Calculated properties

1. Al grain-boundary diffusion in the Σ = 11 (113)[1$\bar{1}$0] symmetric tilt GB of FCC Ir: PBEsol (remark: the same calculation in r2SCAN missed its lab check) E(substitutional Al) − E(most stable Al state there) 0.00 eV, relative energy of the substitutional Al–vacancy pair on Ir sites, referenced to the most stable Al state there 1.53 eV
2. the gas-phase protolysis Pt(NH2)F5 + NH3 → Pt(NH2)2F4 + HF: ωB97M-V//ωB97X-D3(BJ) κ(Eckart, 100 °C) at the highest triplet-path TS 1, κ(Eckart, 200 °C) at the highest triplet-path TS 1, κ(Eckart, 300 °C) at the highest triplet-path TS 1, κ(Eckart, 400 °C) at the highest triplet-path TS 1